Calculated properties

| formula | symmetry | case | functional | remark | total magnetic moment per atom [μB/atom] |
|---|---|---|---|---|---|
| MnMo intermetallic | P4/nmm | constrained to the MnCr lattice | GGA-PBEsol | - | 0.37 |
| WCrSi3C5 | P3m1 | constrained to the WTiSi3C5 lattice | GGA-PBEsol | - | 0.15 |
| MnGeO2 | Cmc21 | biaxial ε_∥ = +1%, (010) plane | LDA+U | - | 0.00 |
| plutonium palladium carbide (PuPd3C) | Pm-3m | - | r²SCAN | - | 1.03 |
| MnCr6Al6 | Immm | on the lattice of MnCr6Ga6 | r²SCAN | doubtful | 0.34 |
| ScNbMnFe | P42/mmc | +1.5% biaxial strain in the (001) plane | r²SCAN | - | 0.81 |
| silver iron tin selenide (AgFeSnSe4) | Imma | biaxial ε_∥ = -1%, (001) plane | HSEsol | - | 0.14 |
| K2MnCl4Br2 | I4/mmm | uniaxially strained by +1.2% along [001] | HSE | - | 0.33 |
| C14H12CoN2O10 | P-1 | at a pressure of 4 GPa | HSE | - | 0.08 |
| manganese iron zirconium germanide (MnFeZrGe2) | I-4m2 | biaxial ε_∥ = +3%, (110) plane | GGA-PBEsol | - | 0.78 |
| Rb2MnFeC6N6 | Fm-3m | - | vdW-DF-cx | - | 0.31 |
| MnPd2Al4 intermetallic | R-3m | - | r2SCAN+rVV10 | - | 0.50 |
| Hf2MoSnTe6S2 | P2/m | - | HSE | - | 0.22 |
| EuCu intermetallic | P63/mmc | - | HSEsol | - | 3.62 |
| cobalt aluminum germanide (Co4Al3Ge) | P4/mmm | at a pressure of 10 GPa | MS-B86bl | - | 0.19 |
| barium platinum cobalt antimonide (Ba2PtCoSb2) | P-6m2 | - | HSE | - | 0.37 |